First-principles data

With PET-OMAD-S (machine-learned potential), we obtain for IrRhO₄ (Cmmm) (at 16 GPa) a lowest optical-branch frequency at the BZ center (negative for an imaginary mode) of 96.03 cm⁻¹.
Calculations on Bi₂In₂Ag₃Co₃ (Pmm2) with PET-OMat-S (machine-learned potential) yield a lowest optical-branch frequency at the BZ center (negative for an imaginary mode) of -30.15 cm⁻¹.
Calculations on Nb₅C₂Ge₂Sn (R3m) with PET-MAD-S 1.6 (machine-learned potential) yield a lowest optical-branch frequency at the BZ center (negative for an imaginary mode) of -53.26 cm⁻¹.
With PBEsol, we obtain for GeSi₂ (P3̄m1) (+1.2% uniaxial deformation along [11̄00]) a lowest optical-branch frequency at the BZ center (negative for an imaginary mode) of 70.46 cm⁻¹.
With LDA, we obtain for LaB₆ (Pm3̄m) (at 2 GPa) a lowest optical-branch frequency at the BZ center (negative for an imaginary mode) of 194.2 cm⁻¹.
Calculations on CoMnTl₂Cl₆ (P3̄m1) with PET-OMat-S (machine-learned potential) yield a lowest optical-branch frequency at the BZ center (negative for an imaginary mode) of -27.11 cm⁻¹.
With PET-OMat-S (machine-learned potential), we obtain for GaAlP2 (R3m) a lowest optical-branch frequency at the BZ center (negative for an imaginary mode) of 92.29 cm⁻¹.
Calculations on RuCoAl2 (P4/mmm) (-2.4% biaxial strain in the (001) plane) with PBEsol yield a lowest optical-branch frequency at the BZ center (negative for an imaginary mode) of 191.0 cm⁻¹.
Calculations on Ag₂AuCl₃ (Cmcm) with SevenNet-0 (machine-learned potential) (remark: doubtful: it relaxed to a cell whose proportions differ from the given one's by over 8%) yield a lowest optical-branch frequency at the BZ center (negative for an imaginary mode) of -97.10 cm⁻¹.
Calculations on ZnTlY₃P₄ (P4̄3m) ((001) biaxial strain, ε = -0.8%) with PBE yield a lowest optical-branch frequency at the BZ center (negative for an imaginary mode) of 51.59 cm⁻¹ and an average high-frequency dielectric constant of 8.508.
With PET-OMat-S (machine-learned potential), we obtain for AlFeLa₂O₆ (I4/m) a lowest optical-branch frequency at the BZ center (negative for an imaginary mode) of -71.71 cm⁻¹.
With PBEsol, we obtain for HgCs₂S (Fm3̄m) a lowest optical-branch frequency at the BZ center (negative for an imaginary mode) of 46.46 cm⁻¹, an average high-frequency dielectric constant of 6.590, a static refractive index n(0) averaged over directions of 2.567 and a Δn (n_e − n_o) of 0.000.
Calculations on CSi₂N₄ (P2₁/m) with PET-OMAD-S (machine-learned potential) yield a lowest optical-branch frequency at the BZ center (negative for an imaginary mode) of 124.9 cm⁻¹.
With LDA, we obtain for AlInAsSb (P3m1) ((101̄0) biaxial strain, ε = -0.75%) a lowest optical-branch frequency at the BZ center (negative for an imaginary mode) of 41.20 cm⁻¹.
Calculations on ScYN₂ (P4/mmm) with PBE yield a lowest optical-branch frequency at the BZ center (negative for an imaginary mode) of -150.8 cm⁻¹.
Calculations on fluorite-type PtGa2 (Fm-3m) (-0.8% biaxial strain in the (001) plane) with vdW-DF-cx yield a lowest optical-branch frequency at the BZ center (negative for an imaginary mode) of 157.4 cm⁻¹.